We ran r2SCAN+rVV10 on the Al/o-ZrO2/Al stack in short circuit ((001)-oriented Pca2_1 film, (110)-oriented metal) (8 cation planes thick, fcc Al strained to fit the film, abrupt single-domain model, polarization counted from cubic fluorite, polarized from bottom to top, with one O moved from the film's outermost layer into the electrode at the bottom interface, one per 80 Å², neutral cell, planes counted from the interface that the polarization points away from) (remark: not checked against measurements; the electrode is strained by up to 6.5%; an electrode reconstructed) and found that its defect-induced band shift relative to the Fermi level in cation plane 7 is -0.02 eV and its defect-induced band shift relative to the Fermi level in cation plane 8 is -0.02 eV.